When an O atom (bonded to C, and to Al of the surface) of intact adsorbed hexafluoroacetylacetone (enol) on amorphous Al2O3 with 7.2 OH per nm² (coverage 0.90 per nm²) is calculated with r2SCAN+rVV10 (remark: one small patch, and a learned potential made the glass; the surface is metastable, as it has a lower form), the bond length O-C is 1.25 Å, the bond length O-Al (to the surface) is 1.91 Å and the height above the adsorbate-free surface's top heavy atom is -0.1 Å.
When interstitial O in 4H-silicon carbide in P63mc, #186 (4H polytype, charge 0, Cs symmetry) is calculated with RPBE at r2SCAN's lattice, the bond length O-C (at the defect) is 1.419 Å.